Calculated properties

NaCl-type thulium monotelluride, 4f electrons in the valence
functional: r²SCAN+rVV10
spin magnetic moment μ$_{S}$ on the thulium atom: 1.26 μB